First-principles data

C15 HfZn2 (space group Fd-3m) was studied in vdW-DF2, where its spin magnetic moment of Hf equals 0.33 μB.